Simulation summary

DFT-PBE predicts that Al2PAs (Cm) has a calculated min. direct gap of 1.534 eV.
DFT-PBE gives Ba2TiSnO6 (Amm2) (-1% [001] uniaxial strain) a calculated min. direct gap of 2.398 eV.